We ran ωB97M-V/SMD//B3LYP-D4 with 12 explicit outer waters on aqueous [Zn(HPO4)(H2O)5] (octahedral, singlet, ligand bound by 1 phosphoryl O, protonated at phosphoryl O; ligand, in any protonation state: phosphate) and found that its total intrinsic atomic orbital charge on the outer waters is 0.03 e. We ran ωB97M-V/SMD//B3LYP-D4 with 12 explicit outer waters on aqueous [ReOF5(H2O)] (pentagonal bipyramidal, singlet) (remark: a species often fell apart among outer waters) and found that its total intrinsic atomic orbital charge on the outer waters is 0.26 e.